DFT results

compound & symmetry & theory & heat of formation [eV atom⁻¹] \\
\hline
RbCr2F7 & Pmc21 & r2SCAN+U & -3.08 \\